| Crystal | System | Method | Remark | Result |
|---|---|---|---|---|
| a free-standing (001) film of 6 cation layers cut from monoclinic (P21/c) ZrO2 | 2×1 cell, bare, doped with 1 Al for Zr and 1 F for O per 54 Å² cell, dopants in the second cation layer | r²SCAN+rVV10 | not checked against measurements | doping energy per Al atom with corundum Al2O3 and HF as reservoirs, forming monoclinic ZrO₂ and H₂O -0.396 eV per Al; change in vacuum-level offset upon doping (face nearer the dopants minus far face) -0.04 eV |
| substrate-free HfO₂ film 6 cation layers thick, cut parallel to the (101) plane of the tetragonal P42/nmc crystal | indexed on a 3.6 × 3.6 × 5.2 Å cell, with 2 H2O taken up on each face, doped with 2 Al for Hf and 1 O vacancy per 45 Å² cell, dopants in the second cation layer at the face with the lower vacuum level before doping | LDA on r²SCAN+rVV10 geometries | not checked against measurements; includes the doped film's leaving its phase | Al incorporation energy with corundum as the source and monoclinic HfO₂ as the sink 0.604 eV per Al |